* P$_{4}$S$_{10}$ (space group P$\bar{1}$): TASK theoretical direct–fundamental bandgap difference (TASK) 0.02 eV
* TaMnO$_{4}$ (space group I4$_{1}$md): r2SCAN+U crystallographic density D$_{x}$ 7.39 g cm⁻³, energy above the lowest-energy combination of other phases 11 meV/atom
* Sr2Al2SiO7 (space group P-421m), (001) surface: r2SCAN γ$_{surf}$ 1.30 J m⁻²
* MnPdAl2 (space group I4/mmm): r2SCAN theoretical band gap E$_{g}$ 0.00 eV
* CrTaTi (space group P3m1): r2SCAN net spin moment 0.00 μB per atom
* Bi2MoO5 (space group C2/m): r2SCAN+rVV10 ΔE$_{f}$ -1.60 eV atom⁻¹
* W5Si3-type Cr$_{5}$Si$_{3}$, double counting: fixed, bands: pbesol, kelvin: 600: PBEsol+DMFT at 600 K with a fixed double counting DMFT magnetic-ion character of the band-edge states (lesser of the two edge values, 0 if there is no gap or a broad band defines it) 0.00 %
* VTiCa$_{2}$N$_{4}$ (space group P4mm): r2SCAN ΔE$_{f}$ -1.46 eV atom⁻¹
* MoTc2B2 (space group C2/m), (001) surface: PBEsol work function φ 4.77 eV
* Mg2Rh2O5 (space group P1), no spin: r2SCAN+U V/N 10.1 Å3/atom
* CrGa$_{2}$ScSe$_{6}$ (space group Cm): r2SCAN+rVV10 crystallographic density D$_{x}$ 4.98 g cm⁻³, energy above the lowest-energy combination of other phases 15 meV/atom, cohesive energy 4.07 eV atom⁻¹
* Cu$_{2}$As$_{2}$O$_{7}$ (space group Fdd2): r2SCAN+U+rVV10 maximum local moment m$_{max}$ 0.74 μ_B, saturation magnetization 0.00 T, ferromagnetic stabilization energy relative to the lowest competing magnetic order -5 meV per magnetic atom
* MoAl$_{2}$O$_{6}$ (space group C2): r2SCAN V/N 15.5 Å3/atom
* Sc$_{2}$B (space group Cmcm): r2SCAN ΔE$_{f}$ -0.33 eV atom⁻¹
* SnCa$_{2}$PF$_{3}$ (space group P$\bar{3}$m1): r2SCAN V/N 18.1 Å3/atom
* Zr2SBr2 (space group P63/mmc): r2SCAN+D4 V/N 22.2 Å3/atom
* NiZnLa$_{2}$S$_{5}$ (space group Ima2): r2SCAN+rVV10 maximum local moment m$_{max}$ 1.20 μ_B, saturation magnetization 0.00 T, ferromagnetic stabilization energy relative to the lowest competing magnetic order -197 meV per magnetic atom
* ZrZnN (space group P4/nmm): r2SCAN crystallographic density D$_{x}$ 7.23 g cm⁻³, energy above the lowest-energy combination of other phases 232 meV/atom, cohesive energy 5.05 eV atom⁻¹, total DOS at the Fermi energy 0.32 per eV per atom
* Ga$_{3}$La$_{5}$Ba (space group Pnma): r2SCAN crystallographic density D$_{x}$ 5.89 g cm⁻³, energy above the lowest-energy combination of other phases 35 meV/atom, cohesive energy 3.82 eV atom⁻¹, total DOS at the Fermi energy 0.47 per eV per atom
* Fe$_{20}$V$_{3}$Ta$_{5}$Lu$_{2}$ (space group I$\bar{4}$m2): PBEsol ΔE$_{f}$ -0.14 eV atom⁻¹
* CoMoB (space group Pnma): r2SCAN net spin moment 0.00 μB per atom
* MgPtAl (space group P63/mmc): the relaxation of a second structure type (r2SCAN) DFT energy gap shift ΔE$_{g}$ on adopting the C1_b (half-Heusler) structure 0.00 eV, relative change in volume on going to the half-Heusler phase 15.6 %
* CrHoTeO$_{6}$ (space group P$\bar{3}$1c): r2SCAN+U shear modulus G 84 GPa, elastic modulus (E) 216 GPa
* GaBiSiO$_{5}$ (space group C2/c), NM calculation: r2SCAN crystallographic density D$_{x}$ 6.89 g cm⁻³, cohesive energy 5.18 eV atom⁻¹